Simulation summary

Compound & Space group & System & Method & Remark & Result \\
\hline
reaction AlH3(AsH3)(g) + e⁻ → AlH2(AsH3)⁻(g) + H(g) & - & - & PBE0-D3(BJ)//ωB97X-D3(BJ) & not checked against measurements & thermochemical reaction threshold ΔE(0 K) 2.47 eV \\
amorphous Al2O3 with 7.2 OH per nm² & - & B atom (in B2H6; bonded to 3 H, and to O of the surface) of reacted B2H6 (rearranged), coverage 0.90 per nm² & r²SCAN on r²SCAN+rVV10 geometries & one small patch, and a learned potential made the glass; the surface is metastable, as it has a lower form; other products may be lower & Bader charge on B in the ground state 1.95 e; Bader charge of B with the core hole (hole charge included) 0.52 e; extra electrons in the adsorbate's Bader volumes with the core hole relative to the ground state (overestimate of charge transfer) 0.38 \\
silicon (100) surface in the 2×1 reconstruction with one chlorine atom at each end of every dimer & - & etch step (*Si)2(*SiCl)SiCl + H2O(g) → (*Si)2SiCl(OH) + *SiHCl (H2O breaking the Si-Si dimer bond), in-plane cell area of 1.18 nm² & rev-vdW-DF2//r²SCAN+rVV10 & r2SCAN+rVV10 missed its lab check on barriers & forward barrier from the adsorbed state 1.27 eV; ΔETS vs. isolated reactants 1.14 eV; reverse activation energy 1.32 eV; overall activation energy (maximum energy increase from any state to any subsequent state) 1.27 eV \\
4H-SiC & - & beryllium at the carbon position (Be_C), lowest formation energy configuration for each q & r²SCAN & not checked against measurements & relaxation volume in charge state -1 with the Fermi level at the valence band maximum 9.9 Å^3; defect relaxation volume in charge state -1 at EF = E_CBM 9.5 Å^3; strain derivative of the defect formation energy, dE_f/dε, for biaxial tension in the (001) plane, q = -1, EF at the VBM -190 meV/%; strain derivative of the defect formation energy for uniaxial stress along [100] (tensile strain positive), charge state -1, EF at the VBM, minimum over defect orientations -89 meV/%; formation energy change per unit tensile strain under [100] uniaxial stress, highest value over orientations, q = -1, EF at the valence band maximum -49 meV/% \\
formation of Ru(C2H5)I(CO)3 from Ru(CO)3 and CH3CH2I by gas-phase oxidative addition & - & - & PW6B95-D3(BJ)//ωB97X-D3(BJ) & the same calculation in ωB97M-V missed its lab check on transition metals' reaction enthalpies & reaction enthalpy ΔHr (298 K) -210.2 kJ/mol \\
tetragonal In & I4/mmm & body-centred tetragonal structure, in tension along [001], other stresses relaxed & PBEsol & the same calculation in r2SCAN missed its lab check; in r2SCAN the structure is unstable, or nearly so, even before it's strained; earlier instabilities weren't tested & ideal tensile strength σ_ideal at the first Cauchy stress maximum 5.67 GPa \\
polar orthorhombic (Pca2_1) ZrO2, Y on 6.25% of cation sites, Ce on 3.12% of cation sites, compensating O vacancies on 1.56% of O sites & - & σ = 0, single SQS configuration, Zr29Y2CeO63 & r²SCAN+rVV10 & - & direction-averaged clamped-strain static permittivity 26.0; static relative permittivity εr along the long axis a at constant strain 21.8; ε22(0), electronic plus ionic, at fixed strain 26.9; static dielectric constant along the polar c axis at fixed strain 29.3 \\
(Zn, Si)-codoped w-Al0.67Sc0.33N with Zn on 4.17% and Si on 4.17% of cation sites & - & σ = 0, single SQS configuration, Al28Sc16Si2Zn2N48 & r²SCAN+rVV10 & this method missed its lab check & in-plane optical dielectric constant (perpendicular to c) 5.05; high-frequency dielectric constant parallel to the c axis 5.30 \\
α-quartz SiO2 & - & vacancy–boron defect pair (v_O–B_Si), lowest formation energy configuration for each q & r²SCAN & the pair may not be bound; not checked against measurements & acceptor ionization energy (0/−1) 4.47 eV; pressure coefficient of the (0/-1) transition level relative to the valence band maximum -82 meV/GPa; d(EC − ET)/dp, 0/-1 level 175 meV/GPa \\
wurtzite GaN & P63mc & Na on Ga's site, in its lowest form at each charge & r²SCAN & not checked against measurements & min eig(Pij), elastic dipole tensor, q = -2, EF − E_VBM = 0 (positive for expansion) 8.8 eV; elastic dipole P_mid (intermediate eigenvalue, positive for outward expansion of the crystal), charge -2, EF = VBM 8.8 eV; largest elastic dipole eigenvalue at charge -2, Fermi energy at the valence-band maximum (positive if the lattice expands) 12.1 eV \\
splitting of Mo(CO)2(NO)* into co-products Mo(CO)(NO)* and CO* on the (110) face of molybdenum & - & - & harmonic transition-state theory on RPBE//rev-vdW-DF2 & the barrier may be far too high, as the path may not begin at the reactant's lowest pose & lg(k_fwd/s⁻¹) at 200 °C 8.7; lg(k_fwd/s⁻¹) at 300 °C 9.5; lg(k_fwd/s⁻¹) at 400 °C 10.0; log₁₀(k_−1/s⁻¹), reverse step, per site with θ = 1 for each reacting adsorbate, T = 300 °C 8.6 \\
the reaction Ti(CH3NCH2)* → Ti* + CH3NCH2* on Si-terminated C49-TiSi2(021) (axes a < c < b) & - & - & rev-vdW-DF2 & the surface itself rearranges & Ti-N bond length in the transition state (breaking bond) 2.53 Å; magnitude of the imaginary frequency at the transition state in the rigid-slab approximation 99 cm-1; net charge on the adsorbate at the saddle point (Bader partitioning) -0.08 e; ΔE_ZPE‡ for the forward reaction -0.01 eV \\